## gas-phase oxidative addition Ru(cymene) + Si2H6 → Ru(cymene)(SiH3)2, cymene: p-cymene
ωB97X-V results
first reactant's Hirshfeld charge on ruthenium: 0.19 e

## Zr/Cu(111) (single adatom, B step, triangular microfacet)
transition-state theory on PBEsol with r2SCAN+rVV10's prefactor results
remark: the same calculation in r2SCAN+rVV10 missed its lab check on barriers; the adatom is metastable, as it's lower once it enters or rearranges the surface; only a scale, as the barrier is under 3 kT
per-path rate constant for adatom hopping on the terrace at 25 °C: 6.2e+11 s⁻¹
per-path rate constant for adatom hopping on the terrace at 100 °C: 7.8e+11 s⁻¹
per-path rate constant for adatom hopping on the terrace at 250 °C: 1e+12 s⁻¹
per-path rate constant for adatom hopping on the terrace at 400 °C: 1.2e+12 s⁻¹

## cubic Y2O3 in Ia-3, Si on Y's site next to Zr on Y's site, charge 0, C1 symmetry, local vibrational mode: the highest of 3
DFT-r2SCAN results
fraction of the mode's kinetic energy localized on the defect's Si atom: 0.40
mode kinetic energy fraction on O at 1.70 Å from the defect's Si: 0.34
mode kinetic energy fraction on O at 1.71 Å from the defect's Si: 0.15
vibration angle of the defect's Si atom from a ⟨110⟩ direction: 11 °

## Si(111), with one OH on each top Si atom, ordered monolayer of the aminosilane C12H29NSi (O-H* + R-SiMe2(NMe2) → O-SiMe2R* + HNMe2, R = octyl), 2.61 molecules per nm², 1 per cell
BEEF-vdW on rev-vdW-DF2 geometries results
remark: this kind of calculation missed its lab check; such changes were mostly too negative
work function change upon coating (vacuum level shift, no band bending): -0.23 eV

## sinoite (disilicon dinitride oxide), Sb_Si defect, μ_tot(q = -2) = 1 μB, μ_tot(q = -3) = 0 μB, q = -2 in a metastable atomic configuration
DFT-HSE06 results
remark: one charge is never the lowest (negative U); the same atoms are lower as another defect; such barriers missed their lab check, and real ones can be far lower
ΔEb for electron capture, q = -2 (classical, from potential energy curves along the configuration coordinate): 0.00 eV
nonradiative electron capture barrier in the Marcus approximation, charge state -2 before capture: 0.00 eV

## gaseous Y(OEt)3, name: triethoxoyttrium
G0W0@ωB97X-D3(BJ)//ωB97X-D3(BJ) results
remark: not checked against measurements
IE of occupied level 13, numbered from the top with degenerate levels merged: 28.7 eV
IE of occupied level 14, numbered from the top with degenerate levels merged: 29.4 eV
IE of occupied level 15, numbered from the top with degenerate levels merged: 32.1 eV
IE of occupied level 16, numbered from the top with degenerate levels merged: 32.5 eV

## the gas-phase dissociation Si(GeH3)(NMe2)3 → Si(GeH3)(NMe2)2 + NMe2
ωB97M-V//ωB97X-D3(BJ) results
remark: not checked against measurements
bond dissociation energy (BDE) at 0 K: 4.05 eV

## rock-salt magnesium oxide, Re_Mg defect, N↑ − N↓ equivalent to 2 μB at q = +3 and 3 μB at q = +2
DFT-HSE06 results
remark: the carrier changes its orbital on the way; such barriers missed their lab check, and real ones can be far lower
Marcus activation energy for hole capture by the defect in charge state +2: 0.00 eV

## clean (001) face of TiSi2 in the C54 structure, F atom (bonded to Ti of the surface) of reacted CF2 (split into CF (on Si and Ti) and F (on Ti)), adsorption density 0.64 nm⁻²
r2SCAN ΔSCF on r2SCAN+rVV10 geometries results
remark: not checked against measurements; the thin slab distorts; the surface is metastable, as it has a lower form; other products may be lower
F 1s BE shift (after adding the work function of the surface without adsorbates, reference: F attached to C in CF2 vapor): -7.95 eV
F 1s BE shift, initial-state part (adsorbate-free surface WF added, reference: F bonded to C in gas-phase CF2): -3.87 eV
electronic relaxation part of the work-function-corrected fluorine 1s XPS shift vs. F attached to C in CF2 vapour (Φ of the adsorbate-free surface added): -4.08 eV

## α-cristobalite SiO2(101) with 4.9 NH2 per nm², etch step (*O)Si(OH)3 + H2O(g) → *OH + Si(OH)4(g) (H2O breaking the last Si-O back bond; once the site has reacted with 2 H2O), 1.63 nm² cell
HSE06-D3(BJ)//r2SCAN+rVV10 results
remark: the surface is metastable, as it has a lower form
E_LUMO − E_vac of the slab (after the step, any gaseous product desorbed): -0.70 eV

## w-aluminum nitride, Si_Al–V_Al complex, charge +1, spin 3/2, about C1 symmetry, nucleus: Al with 4 N at 1.87 to 1.89 Å, 1.87 Å from the atom with the most spin
DFT-HSE06 results
remark: the ground state is unsure; the isotropic part lacks core polarization
smallest-magnitude principal value of the ²⁷Al hyperfine tensor: -8.89 MHz
intermediate-magnitude principal value of the ²⁷Al hyperfine tensor: -10.0 MHz
aluminum-27 A-tensor principal value with the largest magnitude: -10.1 MHz

## Al(CH3)Cl(ads) on Ni2Al3(10-11) with Al termination
rev-vdW-DF2 results
ΔΦ upon adsorption (1 adsorbate per 1.21 nm²): 0.24 eV
highest-frequency harmonic mode of the adsorbate: 3014 cm⁻¹

## amorphous HfO2 with 6.7 OH groups/nm², surface O atom (bonded to H and Hf, and to Si of the adsorbate; 1.3 Å below the adsorbate-free surface's top heavy atom) beside intact adsorbed SiH2, adsorption density 0.84 nm⁻²
HSE06 ΔSCF on r2SCAN+rVV10 geometries results
remark: its lab check passed, but had no case like this; one small patch, and a learned potential made the glass; at best metastable, as a reacted form is lower; a bond of the surface opens
EB(O 1s) (adsorbate-free surface E_vac = 0, calibrated to one experimental line): 537.01 eV
O 1s binding energy shift relative to the substrate peak: 2.66 eV

## attack of HF(aq) that breaks the Si–N bond of SiF3-N(SiH3)2 (a cluster representing silicon nitride), 4 additional explicit H₂O, etchant at 1 mol L⁻¹, associative reaction path
ωB97M-V/C-PCM//B3LYP-D4 results
remark: this method missed its lab check; in ωB97M-V/SMD it lies below a neighboring minimum, so is no barrier from that side
relative Gibbs energy of TS1 (Si-F bond forming and H transfer, 25 °C, separated reactants taken as zero): 42.5 kJ mol⁻¹

## diffusion of the Ni vacancy along the coincidence interface of Si-terminated NiSi2(111) with N-terminated TiN(111), lattices matched 7:12 by surface cells, in-plane rotation 10.9°, TiN lattice strained to fit by -2.8% and -2.8%
DFT-r2SCAN results
remark: this method missed its lab check; an idealized interface
migration barrier along [-101]: 2.55 eV
migration barrier along [1-21]: 2.55 eV
lowest-direction migration energy relative to bulk: 0.33 eV
migration barrier in the easiest direction minus the bulk's, plus the segregation energy: -1.55 eV

## reaction SiH3CH3* → CH3* + SiH3* on Ni-terminated δ-Ni2Si(100) (axes b < a < c) precovered with 2.9 CH2CHCH2 per nm², cell cross-section 1.05 nm^2
rev-vdW-DF2 results
remark: not checked against measurements; the layer rearranges into a higher form than its reference, and a lower one may exist
energy of reaction with all species adsorbed separately: 0.37 eV

## amorphous InGaZnO4 of low density (5.24 g/cm³), H atom (neighbours Zn at 1.56 Å (which has 2 O), Zn at 1.99 Å (4 O); nearest O at 2.50 and 2.64 Å) at an O vacancy with one H 2.5 Å away (charge 0; as H on metal; the missing O was bonded to 1 Ga and 2 Zn; the metals nearest to the vacant site are Ga at 1.7 Å, Zn at 1.8 Å, Zn at 2.2 Å, Ga at 3.5 Å and Zn at 3.6 Å)
LAK on r2SCAN geometries results
remark: not checked against measurements; a learned potential made the glass; this form is never the stable one in HSE06
¹H Fermi contact hyperfine coupling: 75.4 MHz
principal hyperfine parameter Aii of ¹H (smallest in magnitude): 73.3 MHz
middle eigenvalue of the ¹H hyperfine matrix (ordered by magnitude): 73.7 MHz
largest-magnitude principal value of the ¹H hyperfine tensor: 79.3 MHz

## a-GaZnO (Ga:Zn = 5:1), O atom (bonded to 2 Ga and 1 Zn; 3.16 Å from the defect) at an O vacancy holding one H (charge +1; as H on metal; the missing O was bonded to 3 Ga; nearest metals Ga at 1.8 Å, Ga at 2.1 Å, Ga at 2.9 Å, Ga at 3.1 Å and Ga at 3.7 Å)
HSE06 on r2SCAN geometries results
remark: such values missed their lab check; a learned potential made the glass; includes a lasting rearrangement of the glass
C_Q (e²qQ/h) of ¹⁷O: 5.46 MHz

## N3≡Ga• dangling bond near the Si3N4/Al0.25Ga0.75N polar-face interfaces, 0.6 Å into the Al0.25Ga0.75N from interface 1, the metal face, (0001), of Al0.25Ga0.75N against Si3N4, total charge 0, reaction: Ga-H → bare Ga + H on a nearby anion
HISS results
remark: one path at one site in one model; a route with other bond changes is lower; not checked against measurements
barrier for the forward reaction: 2.80 eV

## SiCH3 adsorbed on Si-terminated IrSi(011) (axes b < a < c) precovered with 12.7 Si per nm², cell cross-section 1.57 nm^2
r2SCAN+rVV10//rev-vdW-DF2 results
remark: the same calculation in rev-vdW-DF2 missed its lab check on clean surfaces; the surface itself rearranges
formation energy relative to CH4(g), SiH4(g) and H2(g): -0.59 eV
change in E_ads with respect to the pristine surface (positive = less strongly bound): 0.36 eV

## theta-alumina, F_O–N_O complex, charge -1, spin 1/2, on the O site with 3 Al at a mean 1.83 Å and the O site with 4 Al at a mean 1.93 Å, about C1 symmetry, nucleus: Al with 3 O at 1.77 to 1.80 Å and 1 F at 1.82 Å, with the most spin
DD-PBE0 on HSE06 geometries results
remark: this charge is never the stable one; the isotropic part lacks core polarization
isotropic component of the aluminum-27 hyperfine interaction: 494 MHz
²⁷Al dipolar hyperfine coupling b (A∥ = a_iso + 2b): 24.9 MHz

## cubic AlMo3 in Pm-3n, No. 223, dissolved Co, Δμi ≤ 0 and vacancy E_f ≥ 0 as the only bounds on the rich limits, no limits from other compounds
DFT-r2SCAN results
remark: this method missed its lab check; this route is in doubt
Q (V_Mo mechanism, equilibrium, Mo-rich, from the most stable site): 6.67 eV
activation energy for Mo-vacancy-mediated diffusion at equilibrium under Al-rich conditions, referenced to the most stable site: 5.68 eV

## RhCl3···GeH3 pre-reaction complex for gas-phase abstraction leading to RhCl2 + GeH3Cl, S = 1/2
ωB97M-V//ωB97X-D3(BJ) results
remark: not checked against measurements; a ground state's spin is unsure
298 K enthalpy referenced to the isolated reactants: -236.3 kJ mol⁻¹

## orthorhombic palladium monosilicide in Pnma, No. 62, free-standing 0.64 nm diameter [100] nanowire, 12-atom Pd6Si6 repeat unit
DFT-r2SCAN results
remark: this method missed its lab check on elements' work functions; counted from a Fermi level inside its gap
WF: 4.80 eV

## (110) facet of MgF2, reaction Mg(OCH3)2* → Mg vacancy + Mg(OCH3)2(g) at a top Mg atom (originally bonded to 5 F), 1.58 nm^2 surface supercell
rev-vdW-DF2//r2SCAN+rVV10 results
remark: not checked against measurements; a state may be metastable
E_des(etch product): 5.47 eV

## a-InZnO (In:Zn = 1:5), Zn atom (bonded to 4 O; 2.70 Å from the defect) at an O vacancy (charge 0; the missing O was bonded to 4 Zn; nearest metals Zn at 1.6 Å, Zn at 1.8 Å, Zn at 1.8 Å, Zn at 2.2 Å and Zn at 2.7 Å)
DFT-r2SCAN results
remark: such values missed their lab check; a learned potential made the glass; it may ionize in a larger cell
⁶⁷Zn quadrupole coupling constant (C_Q): 8.2 MHz
quadrupole asymmetry parameter η: 0.83

## H interstitial near the interfaces of a HfO2/SiO2/Si(001) gate stack, 4.8 Å into amorphous HfO2 from interface 2, the first SiO2/HfO2 interface, bonded to 1 O at charge +1 and to 3 Hf at charge -1
DFT-HSE06 results
remark: one site in one model; this method missed its lab check; includes rebonding
ΔQ (+1/-1): 9.1 amu^½ Å

## Ru(CH2CHCHCH2)(CO)3* dissociation to Ru(CH2CHCHCH)(CO)3* + H* on NH/Ru(0001) with 7.5 NH species/nm², cell cross-section 1.59 nm^2
optB88-vdW//rev-vdW-DF2 results
remark: the same calculation in rev-vdW-DF2 missed its lab check on clean surfaces' barriers; the layer has a lower arrangement that the search missed
TS energy vs. gas-phase reactant: -2.09 eV

## AlCl2I* → AlCl2* + I* on Al/Cu-terminated η2-CuAl(001) (axes b < c < a)
rev-vdW-DF2 results
remark: this method missed its lab check
activation energy (Ea) relative to the adsorbed reactant state: 0.36 eV
TS energy vs. gas-phase reactant: -1.94 eV

## amorphous Y2Si2O7 network, one triplet O2 molecule, at rest in the deepest energy well of a single cell, centered 2.59 Å from the closest atom of the undisturbed matrix, with a closest O–O contact of 2.69 Å
r2SCAN+rVV10 results
remark: a learned potential made the glass; the search can miss sites where the gas takes an electron or reacts
highest harmonic frequency of the guest (host atoms fixed): 1600 cm⁻¹
2nd highest harmonic frequency from the guest-only partial Hessian: 200 cm⁻¹
harmonic wavenumber ν̃ of the 3rd highest guest mode in a rigid glass matrix: 150 cm⁻¹
4th highest harmonic frequency of the guest (host atoms fixed): 150 cm⁻¹
5th highest harmonic frequency of the guest (host atoms fixed): 140 cm⁻¹
6th highest harmonic frequency of the guest (host atoms fixed): 80 cm⁻¹

## monolayer CuYP2Se6 in the CuInP2S6 structure, P up, relaxed from a polar starting geometry
DFT-r2SCAN results
remark: not checked against measurements; another form is lower than the polar one
lattice parameter: 6.540 Å
out-of-plane distance Δz between the two surface atomic planes: 3.55 Å
out-of-plane 2D polarization (positive upward): 3.67 pC/m
voltage of the top-side vacuum with respect to the bottom-side vacuum: 0.415 V

## Pd2Si in P-62m, Os on Si's site, the lowest of the inequivalent sites
DFT-r2SCAN results
Bader charge on Os: -0.23 e
magnetic moment on the Os atom: 0.91 μ_B
Ω_rel: 11.2 Å3
d_min(Os-Si): 2.50 Å
d_min(Os-Pd): 2.53 Å